Simulation summary

* lanthanum oxyorthosilicate (P2_1/c), Cl_{O}, crystallographic site 4e, x/a = 0.11, y/b = 0.13, z/c = 0.95: r2SCAN with HSE06 band edges number of unpaired electrons per defect of charge +1 0.00, number of unpaired electrons per defect of charge 0 1
* W5Ge3 (tungsten germanide) (I4/mcm), (110) surface plane, terminated by 2 Ge, with W2Ge beneath: r²SCAN WF 4.70 eV
* BaY2Te4 (barium yttrium telluride) (Pnma), Va_{Ba}, in the growth limit that most favours this defect: r2SCAN+rVV10 with HSE06 band edges (remark: further charges may be stable) energy of formation for net charge -1 with the electron chemical potential at the VBM 1.83 eV, energy of formation for net charge -2 with the electron chemical potential at the VBM 1.98 eV
* orthorhombic Y2TiO5, Zr_{Y}, direct coordinates 0.14 0.25 0.56, Wyckoff symbol 4c: r2SCAN with HSE06 band edges (remark: further charges may be stable) ε(+/0) − E_v 4.24 eV, donor ionization energy (+/0) 0.94 eV
* CoSF (P2/m), (001) surface, ending in S over Co, from the bulk band edges: HSE ionisation energy 5.97 eV
* diamond cubic silicon, As_{Si}–Ni_{i} pair: HSE complex binding energy (energy cost of separating the pair) for (As_{Si}-Ni_{i}) (q = +1) formed from As_{Si} (q = +1) + Ni_{i} (q = 0) -0.13 eV
* B82-Zr2Al (P63/mmc), dilute Si solute: r²SCAN (remark: it replaces Al; with a chemical potential of -1.16 eV for the replaced atom) solution energy relative to the elemental solute -1.88 eV
* PbTe (Pm-3m), (221) surface, ending in half a plane of Pb over Te: r2SCAN+rVV10 WF 4.56 eV; vs experiment: PbTe (cubic, Fm-3m): work function = 5 eV (298 K)
* orthorhombic gadolinium nickelate, vacancy-mediated O self-diffusion, path: the easiest that leads in all three directions: r2SCAN+U on a learned potential's paths migration energy for three-dimensional diffusion 0.93 eV
* Fe(SeO3)F (P21/c), (100) surface, ending in O over FeO: r2SCAN+U occupied surface-state energy relative to the VBM 0.25 eV, azimuthally averaged tensile surface stress 0.9 N/m
* wurtzite ZnO (P63mc), S on O's site next to S on O's site: PBE0 ε(2+/0) − E_v 0.93 eV
* 3R-AgScO2, Sc_{i}, Δμ from equilibrium with the host's decomposition products: r2SCAN with HSE06 band edges energy of formation for net charge +3 with the electron chemical potential at the VBM 2.26 eV, energy of formation for net charge +2 with the electron chemical potential at the VBM 4.40 eV, energy of formation for net charge +1 with the electron chemical potential at the VBM 6.70 eV, energy of formation for net charge 0 with the electron chemical potential at the VBM 9.52 eV, energy of formation for net charge -1 with the electron chemical potential at the VBM 12.39 eV, energy of formation for net charge -2 with the electron chemical potential at the VBM 15.66 eV
* Cd2ZnSe2S (Cmc2_1), Va_{Zn}, in the growth limit that most favours this defect: r2SCAN+rVV10 with HSE06 band edges (remark: further charges may be stable) formation energy with the Fermi level at midgap 1.56 eV
* Ba2CaSeO6 (110) (Fm-3m), terminated by 2 O, with Ba2CaSeO2 beneath: r²SCAN outward relaxation of surface O atoms relative to the slab center -0.20 Å
* PrHo3S6 (praseodymium holmium sulfide) (P2_1/m), Va_{Ho}, Wyckoff position 2e (0.44, 0.25, 0.33), at the chemical potential limit most favorable to the defect: r2SCAN with HSE06 band edges (remark: further charges may be stable) formation energy with the Fermi level at midgap 2.28 eV
* scandium digermanide (010) (Cmcm), terminated by a half-occupied layer of Ge, with Sc beneath: r²SCAN specific surface energy 1.10 J/m^2
* hexagonal gallium nitride, In_{Ga}–P_{N} pair: HSE complex binding energy (energy cost of separating the pair) for (In_{Ga}-P_{N}) (q = +2) formed from In_{Ga} (q = 0) + P_{N} (q = +1) + h⁺ -0.07 eV, complex binding energy (energy cost of separating the pair) for (In_{Ga}-P_{N}) (q = +1) formed from In_{Ga} (q = 0) + P_{N} (q = +1) -0.14 eV, complex binding energy (energy cost of separating the pair) for (In_{Ga}-P_{N}) (q = 0) formed from In_{Ga} (q = 0) + P_{N} (q = 0) -0.23 eV
* MnBO3 (C2/c), neutral Va_{Mn}, Mn-rich: r2SCAN+U defect formation energy 7.27 eV
* Ti2CN (P4/mmm), dilute Al solute: r²SCAN (remark: it replaces Ti) solution energy E_sol at solute saturation 1.35 eV, solute-induced volume change -1.5 Å³ per solute atom
* AgIn3P2Se2 (P-4m2), Se vacancy, in the growth that favours it most: r2SCAN+rVV10 with HSE06 band edges (remark: further charges may be stable) formation energy with the Fermi level at midgap 1.82 eV
* Zn2VN3 (zinc vanadium nitride) (Cmc2_1): r2SCAN with HSE06 band edges p-type Fermi-level pinning energy relative to the valence band maximum 1.05 eV, n-type doping limit (E_CBM − E_F) -0.45 eV
* Sb3Se4 (10-11) (R-3m), Se-terminated, with Sb, Se and Sb beneath: r2SCAN+rVV10 outward relaxation of surface Se atoms relative to the slab center -0.70 Å
* NaPrO2 (I41/amd), C on O's site: HSE (remark: further charges may be stable; 4f levels left out) ε(4+/0) − E_v 2.55 eV, E_c − ε(4+/0) 2.19 eV, acceptor ionization energy (0/-) 2.88 eV, E_c − ε(0/-) 1.86 eV, ε(-/2-) − E_v 3.78 eV, E_c − ε(-/2-) 0.96 eV
* MgHgCd2Se4 (magnesium mercury cadmium selenide) (I-42m), (110) surface plane, MgHgSe2-terminated, with Cd2Se2 beneath, from the bulk band edges: HSE ionisation energy 6.33 eV
* orthorhombic perovskite potassium cadmium fluoride (010), KF-terminated, with F beneath and, on the other side, F-terminated, with Cd beneath: r²SCAN γ_avg 0.47 J/m^2, energy separation of unfilled surface states below the conduction-band bottom 0.29 eV, average isotropic surface stress (positive = tensile) 0.5 N/m
* La2AgP2O (C2/m), Ag vacancy: r2SCAN with HSE06 band edges acceptor ionization energy (0/-) 0.01 eV, E_c − ε(0/-) 0.56 eV
* Fe2InO4 (iron indium oxide) (P2/c): r²SCAN enthalpy of formation -1.64 eV atom⁻¹
* Ba19In9N9 (barium indium nitride) (C2/m), (100) surface plane, terminated by a half-occupied layer of Ba, with BaIn3 beneath: r2SCAN+rVV10 WF 2.41 eV
* ZnIn2SnP4 (zinc indium tin phosphide) (I-42m), neutral Va_{Sn}, Sn-rich: r²SCAN (remark: ends as P on Sn's site beside a vacancy of P) ΔM_tot 0.0 Bohr magnetons
* B2S2O9 (C2), neutral O vacancy, site 4c at 0.17 0.35 0.58, O-rich: r2SCAN+rVV10 formation energy before geometry optimization 2.13 eV, ΔM_tot 0.0 Bohr magnetons
* Hf3Ni4Bi4 intermetallic (I-42m), O_{Bi}, 4c site (0, 0.5, 0), most favorable growth conditions for this defect: r2SCAN with HSE06 band edges (remark: further charges may be stable) formation energy with the Fermi level at midgap 5.39 eV
* YSc3Se6 (yttrium scandium selenide) (P2_1/m), F_{Se}, Wyckoff position 2e (0.45, 0.25, 0.11), at the chemical potential limit most favorable to the defect: r2SCAN with HSE06 band edges energy of formation for net charge +1 with the electron chemical potential at the VBM -0.60 eV, energy of formation for net charge 0 with the electron chemical potential at the VBM 0.54 eV